surface step Ir(CH2CHCH2)(CO)3* + O* → Ir(CH2CHCH2)(CO)2* + CO2* on the (100) face of iridium by optB88-vdW//rev-vdW-DF2 (remark: the same calculation in rev-vdW-DF2 missed its lab check; only an estimate, as no saddle converged) -> activation barrier from reactants adsorbed at infinite separation 1.25 eV
non-crystalline Ga2O3, O atom (bonded to 3 Ga; 3.00 Å from the defect) at interstitial H (charge -1; as H on metal; nearest metals Ga at 1.7 Å, Ga at 1.9 Å, Ga at 2.8 Å, Ga at 3.2 Å and Ga at 3.3 Å) by LAK on r2SCAN geometries (remark: such values missed their lab check; a learned potential made the glass; usually not the lowest form at this charge) -> ¹⁷O quadrupolar coupling constant C_Q 5.51 MHz
adsorbed CH3CH2O on Mo(110) (cyclopentadienyl precoverage 2.3 nm⁻²), cell cross-section 1.75 nm^2 by optB88-vdW//rev-vdW-DF2 (remark: the same calculation in rev-vdW-DF2 missed its lab check on clean surfaces; the clean surface's cell may differ in width) -> shift in adsorption energy vs. the clean surface (positive if weaker) 0.13 eV
YAG (yttrium aluminum garnet), Ce_Al, at the 16a Wyckoff position with 6 O nearest neighbours, average distance 1.92 Å by G₀W₀@r2SCAN + r2SCAN relaxation energies (remark: less sure for a partly filled d or f shell; the host's gap may be too narrow; not converged with the cell's size; not checked against measurements) -> (+1/0) level relative to the valence band maximum 4.21 eV
one Cd atom on free-standing monolayer 1T-SnS2 with two S vacancies, one in each face and as close as they can be, where it lands, in a periodic sheet of 46 atoms by r2SCAN+rVV10 -> HOMO energy referenced to vacuum at the atom-bearing face -5.78 eV, lowest unoccupied molecular orbital (LUMO) energy with respect to the vacuum on the atom's side of the sheet -4.84 eV
monoclinic zirconium oxide (No. 14), (Ga_Zr–Nb_Zr) defect complex, charge -1, spin 1/2, about C1 symmetry, nucleus: O with 1 Nb at 2.13 Å and 3 Zr at 2.16 to 2.28 Å, 2.13 Å from the atom with the most spin by HSE06 hybrid DFT -> ¹⁷O principal hyperfine coupling constant (smallest in magnitude) 2.93 MHz, ¹⁷O HFC principal value Aii (second largest in magnitude) 4.33 MHz, ¹⁷O HFC principal value Aii (greatest in magnitude) -4.46 MHz, core contribution to the ¹⁷O Fermi contact term 0.58 MHz
amorphous mixed oxide of indium, gallium and zinc in the atomic proportions 1:3:2, Ga atom (bonded to 4 O; 3.94 Å from the defect) at an O vacancy holding one H (charge +1; as H on metal; the missing O was bonded to 2 In and 1 Ga; nearest metals In at 1.9 Å, In at 2.1 Å, Ga at 2.8 Å, Zn at 3.3 Å and Ga at 3.4 Å) by r2SCAN meta-GGA (remark: not checked against measurements; a learned potential made the glass; without the cell's charged background, about 0.2 eV higher per unit of positive charge; with the core hole its sign may differ) -> initial-state ΔBE(Ga 1s) vs. the Ga mean in the defect-free film -0.35 eV, defect-induced initial-state shift in the Ga 1s binding energy of the same atom 0.04 eV
2H-WSe2 (space group P63/mmc) with Zr replacing 4.17% of the W atoms (6.7×10²⁰ cm⁻³), layered crystal in bulk form, neutral dopant superlattice, r2SCAN+rVV10 cell parameters of the undoped host, SOC excluded by HSE06 on r2SCAN+rVV10 geometries (remark: not checked against measurements) -> calculated forbidden energy gap of the dopant-free host 1.497 eV
amorphous In-Zn mixed oxide with a molar In-to-Zn ratio of 5:1, In atom (bonded to 5 O; to 6 O without the defect; 2.07 Å from the defect) at an O vacancy (charge 0; the missing O was bonded to 3 In; nearest metals In at 1.7 Å, In at 1.8 Å, In at 2.1 Å, In at 3.5 Å and In at 3.8 Å) by HSE06 on r2SCAN geometries (remark: such values missed their lab check, which had only other elements; a learned potential made the glass; it may ionize in a larger cell) -> C_Q(¹¹⁵In) 213 MHz
amorphous In-Ga mixed oxide with a molar In-to-Ga ratio of 1:1, O atom (bonded to 2 In and 1 Ga; 3.56 Å from the defect) at an O vacancy (charge +2; the missing O was bonded to 4 In; nearest metals In at 2.1 Å, In at 2.2 Å, In at 2.2 Å, In at 2.2 Å and Ga at 3.4 Å) by HSE06 on r2SCAN geometries (remark: such values missed their lab check; a learned potential made the glass) -> ¹⁷O quadrupolar coupling constant C_Q 6.48 MHz
zincblende gallium(III) phosphide (No. 216), Ga_P, charge -1, spin 1/2, about Cs symmetry, nucleus: P with 4 Ga at 2.35 to 2.41 Å, 3.78 Å from the atom with the most spin, mean of 2 alike by DD-PBE0 on HSE06 geometries (remark: the isotropic part lacks core polarization) -> ³¹P isotropic hyperfine interaction a_iso 59.9 MHz, axial hyperfine parameter b of phosphorus-31 (with A∥ = a + 2b) 16.2 MHz
amorphous Ga-Zn mixed oxide with a molar Ga-to-Zn ratio of 1:5, O atom (bonded to 1 Ga and 3 Zn; 3.37 Å from the defect) at interstitial H (charge +1; as a hydroxyl; nearest metals Zn at 2.4 Å, Zn at 2.5 Å, Zn at 2.6 Å, Zn at 2.8 Å and Zn at 2.8 Å) by HSE06 on r2SCAN geometries (remark: such values missed their lab check; a learned potential made the glass) -> ¹⁷O quadrupolar coupling constant C_Q -2.61 MHz